Simulation summary

Within DFT (r2SCAN), tetragonal Sc₂MgAg₃ (P4/mmm) is found to have an average Bader volume per Sc atom of 12.0 Å3, an average Bader volume per Mg atom of 6.7 Å3 and an average Bader volume per Ag atom of 28.5 Å3.